According to r2SCAN on HSE06 geometries, the V_O–N_O center in m-zirconium oxide (charge 0, spin 1/2, on the O site with 4 Zr at a mean 2.21 Å and the O site with 3 Zr at a mean 2.09 Å, about C1 symmetry, nucleus: Zr with 7 O at 2.06 to 2.28 Å, 3.39 Å from the atom with the most spin) (remark: hardly checked against measurements for such a metal; the orbital term is left out, and may be large; the isotropic part lacks core polarization; in a test radical the isotropic part was over 25% off the all-electron value) has a ⁹¹Zr dipolar hyperfine term T (A∥ = a_iso + 2T) of -0.42 MHz.

At the hybrid DFT (HSE06) level, N on O's site in HfZrO4 (Pc) (polar orthorhombic phase, Hf and Zr in alternate (001) planes, charge 0, spin 1/2, on the O site with 2 Hf and 1 Zr at a mean 2.11 Å, about C1 symmetry, nucleus: Zr with 6 O at 2.04 to 2.29 Å and 1 N at 2.20 Å, 2.2 Å from the atom with the most spin) (remark: this charge is never the stable one; the isotropic part lacks core polarization) shows a ⁹¹Zr dipolar hyperfine term T (A∥ = a_iso + 2T) of -0.65 MHz.